Computed values

According to transition-state theory on r2SCAN+rVV10 (no better than guessing on published processes), the initial uptake of HfCl4 with no inhibitor on clean Cu(110) vs. amorphous SiO2 with 4.1 OH/nm² (at 10 Pa precursor) (remark: this method missed its lab check on sticking probabilities; first steps on ideal surfaces, not a film's selectivity; one patch of a glass that a learned potential made; the slab has a lower form; this approach missed its lab check on selectivity; uptake on Cu(110) may be too high) has a log10 of the uptake rate on Cu(110) over that on SiO2 (150 °C) of 0.0, a log10 of the uptake rate on Cu(110) over that on SiO2 (250 °C) of 0.0 and a log10 of the uptake rate on Cu(110) over that on SiO2 (350 °C) of 0.0.